Calculated properties

BaCaP2Zn (Cmc21, #36) | DFT-PBEsol | conduction-band effective mass 0.31 mₑ
Pb4Se2SnTe3 (R3m, #160) | DFT (LDA) (remark: doubtful) | conduction-band effective mass 0.11 mₑ
Bi4BrI3Se4 (Cm, #8) | HSE06+D3(BJ) | conduction-band effective mass 0.24 mₑ
Ba2S3Sr (Immm, #71) | DFT-r2SCAN (remark: doubtful) | conduction-band effective mass 0.44 mₑ
Hg2Tl4ClF3 (C222) | DFT-PBEsol | conduction-band effective mass 0.26 mₑ
AgCdGaHgTe4 (I-4, #82) | mTASK | conduction-band effective mass 0.08 mₑ
Ba2Sr2AsSbI2 (P2/m) | DFT-PBEsol (remark: doubtful) | conduction-band effective mass 0.38 mₑ
HgSTe4Zn4 (R3m, #160) | DFT-HSE06 | conduction-band effective mass 0.11 mₑ
GeHfP4Sn2 (Cm, #8) | r²SCAN+D3(BJ) | conduction-band effective mass 0.57 mₑ
Cd2Mg2SeTe3 (R3m, #160) | DFT-PBEsol | conduction-band effective mass 0.12 mₑ
Al2AsB3P4 (R3m, #160) | DFT-PBEsol (remark: doubtful: the gap is so narrow that the bands may be inverted) | conduction-band effective mass 0.37 mₑ
InO3PSr3 (P63/mmc, #194) | r²SCAN+D4 | conduction-band effective mass 0.17 mₑ
CdGe2O8Zn3 (R-3m, #166) | DFT-PBEsol | conduction-band effective mass 0.21 mₑ
Al2CuLiO4 (R-3m, #166), 1:1 superlattice | DFT-r2SCAN | conduction-band effective mass 0.57 mₑ
CsAgBr2 (R-3m) | DFT (LDA) | conduction-band effective mass 0.28 mₑ
Ge4PdPt3Ti4 (P-43m, #215) | BEEF-vdW | conduction-band effective mass 0.56 mₑ